gas-phase reaction Ge2H6 → GeH2(GeH3) + H / ωB97M-V//PBE0-D3(BJ) / bond dissociation enthalpy at 298 K 341.4 kJ/mol / Gibbs energy of reaction at 298 K and 1 bar 302 kJ/mol / Gibbs energy of reaction at 500 K and 1 bar 274 kJ/mol / Gibbs energy of reaction at 700 K and 1 bar 246 kJ/mol